monoclinic CuTl7S8O24F8 (Cm) | HSE06 | calculated E_gap 4.97 eV
orthorhombic V3OsIn12O28 (Imm2) | r2SCAN | calculated E_gap 0.84 eV